DFT results

crystal  space group  system  functional  remark  result
CuAgAuPd  P4mm  -  DFT (PBEsol)  -  bulk modulus K 163 GPa
Sn3PdSr  Fmm2  -  HISS  -  calculated band gap 0.00 eV
W2N  P63/mmc  +4.5% equibiaxial strain in (10-10)  PET-MAD-S 1.6 (machine-learned potential)  -  mean atomic volume 12.7 Å³/atom
BiAu4Ca4Sb3  P-43m  -  r2SCAN meta-GGA  -  mean atomic volume 26.2 Å³/atom
HfY2As3  P-3m1  -  r2SCAN meta-GGA  -  D(E) averaged from about 0.2 eV below to about 0.2 eV above EF 0.263 states/eV per atom; direction-averaged ωp 3.871 eV; ħω_p,ab 4.280 eV; Drude plasma energy ħω_p along the c axis 2.886 eV; ⟨ρλ⟩ (orientational average) 24.60 10⁻¹⁶ Ω m²; ρλ figure of merit for basal-plane transport 20.12 10⁻¹⁶ Ω m²
HfSc2Mg  P4/mmm  -  r2SCAN meta-GGA  -  D_calc 5.189 g/cm3; mean distance to the closest neighbouring atom 3.174 Å; a 3.247 Å; c-axis lattice parameter 8.887 Å; avg. NN distance at the Hf site (12 neighbors) 3.185 Å
CdN6  C2  at 5 GPa  r2SCAN meta-GGA  without LO-TO splitting  highest-frequency Γ mode without LO–TO splitting 2192 cm⁻¹
MnWV2Ta2  P4mm  -  LDA (VWN)  -  D(E) averaged from about 0.2 eV below to about 0.2 eV above EF 0.788 states/eV per atom
Mg3WP3  Cmcm  -  DFT (PBEsol)  without LO-TO splitting  highest-frequency Γ mode without LO–TO splitting 407 cm⁻¹
Ag3PdNi  P2/m  -  DFT (PBEsol)  -  shortest center-to-vertex distance in the Ag coordination polyhedron 2.641 Å; largest Ag–ligand distance in the first coordination shell 2.855 Å
Al2GaB2As5  R3m  -  DFT (PBEsol)  -  mean atomic volume 19.0 Å³/atom
Sb3GaSe4Te2  Cm  -  rVV10  -  mean nearest-neighbor distance dNN(Se) 2.612 Å